formula  space group  method  remark  m_e* [m0]
Ba2MgBi2  #36  r²SCAN  -  0.13
ordered In0.2Ga0.8Sb  #44  TASK  -  0.03
Rb2NaZrOF5  #107  optPBE-vdW  doubtful  6.82
Cs2InGaH4  #38  TASK  -  0.17
Cd3SSeTe  #8  r²SCAN  -  0.11
In2SnSe5  #1  LDA  -  0.12
NaLi2VO4  #121  LDA+U  -  2.00
CsRbLi2ZrSe4  #3  r2SCAN+D3(BJ)  doubtful  1.13
Y2LuAlS6  R3  LDA  -  1.06
SrCa3Pb2Sn2O12  P1  r²SCAN  -  0.48
Ag2HfSe3  #44  TPSS  -  0.29
TiSi5C6  #156  MVS  -  0.54
Ag2SnS2Te  Cmc21  r²SCAN  -  0.09
MgY2ZrN4  #121  mBEEF  -  0.82
ScBSe3  #167  PBEsol  -  0.73
Rb3AgI2  #71  HLE17  doubtful  0.75